{"compound": "ZnHf4N3", "space_group": "P63/mmc", "method": "HSE06", "calculated band gap [eV]": 0.0}
{"compound": "Mg3FeAl12Si4O24(BO3)4", "space_group": "Pm", "method": "HSE06", "calculated band gap [eV]": 3.9}
{"compound": "RbCoC4O4", "space_group": "C2/c", "method": "HSE06", "calculated band gap [eV]": 5.1}
{"compound": "Mo2O2(PO4)(P2O7)", "space_group": "P-1", "method": "HSE06", "calculated band gap [eV]": 1.0}
{"compound": "TlPbTiBr6", "space_group": "P1", "method": "r2SCAN+U+rVV10", "calculated band gap [eV]": 1.6}
{"compound": "SrAu4Zn", "space_group": "C2/m", "method": "HSE06", "calculated band gap [eV]": 0.0}
{"compound": "TlIn2GaCl4", "space_group": "P2/m", "method": "HSE06", "calculated band gap [eV]": 2.0}
{"compound": "AuRhF6", "space_group": "R-3", "method": "HSE06", "calculated band gap [eV]": 1.5}